DFT results

surface decomposition of Al(CH3)2ClF* to Al(CH3)2Cl* + F* on the Al termination of RuAl(100); harmonic transition-state theory on RPBE//rev-vdW-DF2; log10 of the forward rate constant in s⁻¹ (200 °C): 3.2; log10 of the forward rate constant in s⁻¹ (300 °C): 4.5; log10 of the forward rate constant in s⁻¹ (400 °C): 5.5; log10 of the backward rate constant in s⁻¹ (300 °C, per site at unit coverages): 8.9
MoSi2(110) surface step CH2NH(a) → CH2N(a) + H(a) (tetragonal phase, Mo/Si-terminated); harmonic transition-state theory on RPBE//rev-vdW-DF2; log10 of the forward rate constant in s⁻¹ (200 °C): 0.7; log10 of the forward rate constant in s⁻¹ (300 °C): 3.0; log10 of the forward rate constant in s⁻¹ (400 °C): 4.7; log10 of the backward rate constant in s⁻¹ (300 °C, per site at unit coverages): 0.8; log10 of the reaction probability per collision from the gas (300 °C): -4.6
CH3CH2CH2* dissociation to CH3CHCH2* + H* at the (111) surface of molybdenum; harmonic transition-state theory on optB88-vdW//rev-vdW-DF2 (remark: the same calculation in rev-vdW-DF2 missed its lab check on barriers); log10 of the forward rate constant in s⁻¹ (200 °C): 9.2; log10 of the forward rate constant in s⁻¹ (300 °C): 9.9; log10 of the forward rate constant in s⁻¹ (400 °C): 10.4; log10 of the backward rate constant in s⁻¹ (300 °C, per site at unit coverages): 6.0
AlH2(CH3CH(CH3)O)* → AlH2* + CH3CH(CH3)O* on the Al-terminated Al3Ti(110) surface; harmonic transition-state theory on RPBE//rev-vdW-DF2; log10 of the forward rate constant in s⁻¹ (200 °C): 7.2; log10 of the forward rate constant in s⁻¹ (300 °C): 8.1; log10 of the forward rate constant in s⁻¹ (400 °C): 8.8; log10 of the backward rate constant in s⁻¹ (300 °C, per site at unit coverages): 11.4; log10 of the reaction probability per collision from the gas (300 °C): 0.0
CH3I* dissociation to CH3* + I* at the (111) surface of nickel; harmonic transition-state theory on optB88-vdW//rev-vdW-DF2 (remark: the same calculation in rev-vdW-DF2 missed its lab check on barriers); log10 of the forward rate constant in s⁻¹ (200 °C): 8.1; log10 of the forward rate constant in s⁻¹ (300 °C): 9.0; log10 of the forward rate constant in s⁻¹ (400 °C): 9.6; log10 of the backward rate constant in s⁻¹ (300 °C, per site at unit coverages): -2.5; log10 of the reaction probability per collision from the gas (300 °C): 0.0
splitting of chemisorbed SiCl2I into adsorbed SiCl2 and an iodine adatom on Si-terminated WSi2(112) with the tetragonal structure; harmonic transition-state theory on rev-vdW-DF2 (remark: this method missed its lab check on barriers; the saddle has no imaginary mode on a rigid slab; the surface itself rearranges); log10 of the forward rate constant in s⁻¹ (200 °C): 11.4; log10 of the forward rate constant in s⁻¹ (300 °C): 11.5; log10 of the forward rate constant in s⁻¹ (400 °C): 11.7; log10 of the backward rate constant in s⁻¹ (300 °C, per site at unit coverages): 7.4
step Rh(CH2CHCH2)3* + H* → Rh(CH2CHCH2)2* + CH3CHCH2* on Rh(111) with a preadsorbed H coverage of 12.7 nm⁻², A = 1.57 nm²; harmonic transition-state theory on RPBE//rev-vdW-DF2 (remark: the path may rise further; only an estimate, as no saddle converged; may be too fast, as any rise to the separated fragments isn't counted); log10 of the forward rate constant in s⁻¹ (200 °C, per site at unit coverages): 7.5; log10 of the forward rate constant in s⁻¹ (300 °C, per site at unit coverages): 8.3; log10 of the forward rate constant in s⁻¹ (400 °C, per site at unit coverages): 8.8
Co(CH3N(CH2)CH2CH2N(CH3)CH3)Cl2* dissociation to CoCl2* and CH3N(CH2)CH2CH2N(CH3)CH3* on Si-terminated CoSi2(111); harmonic transition-state theory on optB88-vdW//rev-vdW-DF2 (remark: the same calculation in rev-vdW-DF2 missed its lab check on barriers; the saddle has no imaginary mode on a rigid slab; the saddle is mainly another motion than the bond's breaking); log10 of the forward rate constant in s⁻¹ (200 °C): 10.9; log10 of the forward rate constant in s⁻¹ (300 °C): 11.3; log10 of the forward rate constant in s⁻¹ (400 °C): 11.5; log10 of the backward rate constant in s⁻¹ (300 °C, per site at unit coverages): 8.4
conversion of Ta(NH2)Br2* to Ta(HBr)(NH)Br* on N-terminated ε-TaN(10-11); harmonic transition-state theory on r2SCAN+rVV10//rev-vdW-DF2 (remark: the same calculation in rev-vdW-DF2 missed its lab check on barriers; only an estimate, as no saddle converged); log10 of the forward rate constant in s⁻¹ (200 °C): -2.7; log10 of the forward rate constant in s⁻¹ (300 °C): 0.2; log10 of the forward rate constant in s⁻¹ (400 °C): 2.3; log10 of the backward rate constant in s⁻¹ (300 °C): 13.1
the reaction CH3C* → CH3* + C* on Al-terminated γ-TiAl(110); harmonic transition-state theory on optB88-vdW//rev-vdW-DF2 (remark: the same calculation in rev-vdW-DF2 missed its lab check on barriers); log10 of the forward rate constant in s⁻¹ (200 °C): -0.6; log10 of the forward rate constant in s⁻¹ (300 °C): 1.7; log10 of the forward rate constant in s⁻¹ (400 °C): 3.4
ligand-dissociation step Ru(CH2C(CH)CH2)* ⟶ Ru* + CH2C(CH)CH2* at the Ru(0001) surface; harmonic transition-state theory on RPBE//rev-vdW-DF2; log10 of the forward rate constant in s⁻¹ (200 °C): 5.6; log10 of the forward rate constant in s⁻¹ (300 °C): 7.0; log10 of the forward rate constant in s⁻¹ (400 °C): 7.9; log10 of the backward rate constant in s⁻¹ (300 °C, per site at unit coverages): 8.9
reaction Cu(Me-amd)* → Cu(CH3NC(CH3)NCH2)* + H* on Al-terminated θ-CuAl2(001), Me-amd: N,N'-dimethylacetamidinate; harmonic transition-state theory on RPBE//rev-vdW-DF2 (remark: the surface itself rearranges); log10 of the forward rate constant in s⁻¹ (200 °C): -1.1; log10 of the forward rate constant in s⁻¹ (300 °C): 1.0; log10 of the forward rate constant in s⁻¹ (400 °C): 2.5; log10 of the backward rate constant in s⁻¹ (300 °C, per site at unit coverages): 2.2; log10 of the reaction probability per collision from the gas (300 °C): 0.0